Computed values

We ran rev-vdW-DF2 on CH<sub>3</sub>* on CoSi<sub>2</sub>(111) (Si-terminated) with 9.9 Cl per nm² pre-adsorbed (in-plane cell area 1.12 nm²) (remark: the surface itself rearranges; the layer rearranges into a higher form than its reference, and a lower one may exist; an adsorbed state may be short-lived; the layer has a lower arrangement that the search missed; may include a further rebuilding of the surface) and found that its minimum bond length from adsorbed-species carbon to surface silicon is 1.88 Å and its d(C–H) in the adsorbate is 1.10 Å.